Compound; Case; Method; Remark; Result
the Σ3 (55-1)/(117)[1-10] asymmetric tilt grain boundary in CsCl-type RhAl; -; LAK + Landauer transport; the same calculation in r2SCAN missed its lab check on pure metals' clean boundaries; "AR 4.26 fΩ m²; R̄ (incident from (55-1) grain) 62.5 %; R̄ (incident from (117) grain) 66.1 %; G/A (Landauer) 0.1508 ×10¹⁵ S/m²"
the (211) twin boundary in MnP-type NiSi; -; LAK + Landauer transport; the same calculation in r2SCAN missed its lab check on pure metals' clean boundaries; "AR 1.55 fΩ m²; ⟨R⟩, average electron reflection probability 49.1 %; G/A (Landauer) 0.3158 ×10¹⁵ S/m²"
the Σ13 (431)[-111] symmetric tilt grain boundary in fcc Cu; -; LAK + Landauer transport; the same calculation in r2SCAN missed its lab check; "AR 0.147 fΩ m²; ⟨R⟩, average electron reflection probability 14.5 %; G/A (Landauer) 0.9875 ×10¹⁵ S/m²"
Σ29 (423)[11-2] symmetric tilt grain boundary in fcc Rh; -; PBEsol + Landauer transport; the same calculation in r2SCAN missed its lab check; "AR 0.401 fΩ m²; ⟨R⟩, average electron reflection probability 47.5 %; G/A (Landauer) 1.185 ×10¹⁵ S/m²"
Σ21 (111) twist grain boundary in rock-salt TiN; -; r²SCAN + Landauer transport; "this method missed its lab check on pure metals' clean boundaries; may not be converged"; "AR 0.936 fΩ m²; ⟨R⟩, average electron reflection probability 55.3 %; G/A (Landauer) 0.5909 ×10¹⁵ S/m²"
the fcc Ir(111) / 4 atomic planes of rock-salt HfN(001) / fcc Ir(111) junction; listed from the bottom up, matched at 5:3:5 surface cells, strained by up to 2.7%, each crystal's close-packed rows turned from the last one's by 14° then 14°, the two leads aligned; r²SCAN + Landauer transport; "this method missed its lab check on sharp joins of pure metals; an idealized interface"; "AR 25.8 fΩ m²; ⟨R⟩, average electron reflection probability 98.0 %; G/A (Landauer) 0.03803 ×10¹⁵ S/m²"
asymmetric 86° (8 -9 1 5)/(4 -3 -1 -15) grain boundary in hcp Ru; -; r²SCAN + Landauer transport; this method missed its lab check; "AR 0.814 fΩ m²; R̄ (incident from (8 -9 1 5) grain) 54.2 %; R̄ (incident from (4 -3 -1 -15) grain) 60.1 %; G/A (Landauer) 0.7023 ×10¹⁵ S/m²"
(111)_1/(-1-15)_2 asymmetrical tilt boundary (Σ = 9, [1-10] axis) in f.c.c. iridium; -; LAK + Landauer transport; the same calculation in r2SCAN missed its lab check; "AR 0.536 fΩ m²; R̄ (incident from (111) grain) 48.9 %; R̄ (incident from (-1-15) grain) 52.7 %; G/A (Landauer) 0.9475 ×10¹⁵ S/m²"
Σ11 (332)[1-10] symmetric tilt grain boundary in CsCl-type NiAl; -; r²SCAN + Landauer transport; this method missed its lab check on pure metals' clean boundaries; "AR 0.798 fΩ m²; ⟨R⟩, average electron reflection probability 46.1 %; G/A (Landauer) 0.5774 ×10¹⁵ S/m²"
Σ33 (225)[1-10] symmetric tilt grain boundary in CsCl-type IrAl; -; LAK + Landauer transport; "the same calculation in r2SCAN missed its lab check on pure metals' clean boundaries; may not be converged"; "AR 13.2 fΩ m²; ⟨R⟩, average electron reflection probability 78.9 %; G/A (Landauer) 0.05963 ×10¹⁵ S/m²"
the Σ41 (443)[1-10] symmetric tilt grain boundary in bcc Mo; -; r²SCAN + Landauer transport; "this method missed its lab check; may not be converged"; "AR 0.903 fΩ m²; ⟨R⟩, average electron reflection probability 52.1 %; G/A (Landauer) 0.5776 ×10¹⁵ S/m²"
Σ17 (410)[001] symmetric tilt grain boundary in rock-salt TiC; -; r²SCAN + Landauer transport; "this method missed its lab check on pure metals' clean boundaries; may not be converged"; "AR 14.6 fΩ m²; ⟨R⟩, average electron reflection probability 82.0 %; G/A (Landauer) 0.05597 ×10¹⁵ S/m²"
fluorite CoSi2(111)/CoSi2(111) interface (Si termination on both sides) with 8.2 × 10¹⁴ S atoms/cm²; aligned leads with parallel close-packed rows, layers given bottom to top; LAK + Landauer transport; "the same calculation in r2SCAN missed its lab check on sharp joins of pure metals; an idealized interface"; "AR 6.20 fΩ m²; ⟨R⟩, average electron reflection probability 83.6 %; G/A (Landauer) 0.1348 ×10¹⁵ S/m²"
interface between bcc Mo(110) and fcc Cu(111) containing 2.6 oxygen atoms per square nanometer; stacking from bottom to top, 11:14 coincidence cell, strain ≤ 1.7%, close-packed rows rotated by 4° from one crystal to the next; LAK + Landauer transport; "the same calculation in r2SCAN missed its lab check on sharp joins of pure metals; an idealized interface"; "AR 1.27 fΩ m²; mean electron reflectance for upward incidence from the lower Mo 58.1 %; R̄ (incident from top Cu) 58.7 %; G/A (Landauer) 0.4612 ×10¹⁵ S/m²"
Σ39 (111) twist grain boundary in fcc Al; -; r²SCAN + Landauer transport; this method missed its lab check; "AR 0.293 fΩ m²; ⟨R⟩, average electron reflection probability 29.1 %; G/A (Landauer) 0.9920 ×10¹⁵ S/m²"
Σ61 (11 1 0)[001] symmetric tilt grain boundary in bcc W; -; PBEsol + SOC + Landauer transport; the same calculation in r2SCAN missed its lab check; "AR 0.559 fΩ m²; ⟨R⟩, average electron reflection probability 31.3 %; G/A (Landauer) 0.5602 ×10¹⁵ S/m²"
the asymmetric 40.5° grain boundary (5 -14 3)/(-5 -13 6) (Σ23) in bcc Nb; -; r²SCAN + Landauer transport; "this method missed its lab check; may depend on the cell's size; a form of nearly equal energy has another resistance"; "AR 0.782 fΩ m²; R̄ (incident from (5 -14 3) grain) 60.0 %; R̄ (incident from (-5 -13 6) grain) 59.6 %; G/A (Landauer) 0.7644 ×10¹⁵ S/m²"
fcc Cu(111) / D022 Al3Ti(112) junction; stacking from bottom to top, 15:3 coincidence cell, strain ≤ 2.2%, close-packed rows rotated by 11° from one crystal to the next; PBEsol + Landauer transport; "the same calculation in r2SCAN missed its lab check on sharp joins of pure metals; an idealized interface"; "AR 1.35 fΩ m²; mean electron reflectance for upward incidence from the lower Cu 67.8 %; average reflection probability of electrons arriving from the overlying Al3Ti 29.0 %; G/A (Landauer) 0.3597 ×10¹⁵ S/m²"
(1 2 -5)//(-1 1 -4) asymmetric boundary (50°) in Os2Al3-structured Ru2Al3; -; r²SCAN + Landauer transport; "this method missed its lab check on pure metals' clean boundaries; a form of nearly equal energy has another resistance; may not be converged"; "AR 2.97 fΩ m²; R̄ (incident from (1 2 -5) grain) 58.8 %; R̄ (incident from (-1 1 -4) grain) 57.9 %; G/A (Landauer) 0.1966 ×10¹⁵ S/m²"
Σ9 (114)[1-10] symmetric tilt grain boundary in bcc Ta; -; r²SCAN + Landauer transport; "this method missed its lab check; may include another fault beside the boundary; may depend on the cell's size"; "AR 1.25 fΩ m²; ⟨R⟩, average electron reflection probability 68.7 %; G/A (Landauer) 0.5484 ×10¹⁵ S/m²"
fcc Ir(111) / Mo-terminated A15 Mo3Si(001) junction; stacking from bottom to top, 15:4 coincidence cell, strain ≤ 1.1%, close-packed rows rotated by 14° from one crystal to the next; PBEsol + Landauer transport; "the same calculation in r2SCAN missed its lab check on sharp joins of pure metals; an idealized interface; may not be converged"; "AR 1.42 fΩ m²; mean electron reflectance for upward incidence from the lower Ir 77.5 %; average reflection probability of electrons arriving from the overlying Mo3Si 45.5 %; G/A (Landauer) 0.4333 ×10¹⁵ S/m²"
bcc Mo(110) / δ-Ni2Si(010) junction; stacking from bottom to top, 9:2 coincidence cell, strain ≤ 2.4%, close-packed rows rotated by 6° from one crystal to the next; r²SCAN + Landauer transport; "this method missed its lab check on sharp joins of pure metals; an idealized interface"; "AR 1.84 fΩ m²; mean electron reflectance for upward incidence from the lower Mo 70.3 %; average reflection probability of electrons arriving from the overlying Ni2Si 52.6 %; G/A (Landauer) 0.3343 ×10¹⁵ S/m²"
bcc W(001) / 4 atomic planes of rock-salt TiN(001) / bcc W(001) junction; ordered bottom → top, strained ≤2.9%, close-packed directions in parallel; PBEsol + SOC + Landauer transport; "the same calculation in r2SCAN missed its lab check on sharp joins of pure metals; an idealized interface"; "AR 6.64 fΩ m²; ⟨R⟩, average electron reflection probability 85.2 %; G/A (Landauer) 0.1284 ×10¹⁵ S/m²"
CsCl-type RuAl(110) / about 5 Å of melt-quenched TaN / CsCl-type RuAl(110) junction; ground state among 3 small samples only, first-named layer at the bottom, close-packed rows parallel across the stack; LAK + Landauer transport; "the same calculation in r2SCAN missed its lab check on sharp joins of pure metals; a learned potential made the glass; the film has reacted with the leads"; "AR 4.23 fΩ m²; ⟨R⟩, average electron reflection probability 85.2 %; G/A (Landauer) 0.2013 ×10¹⁵ S/m²"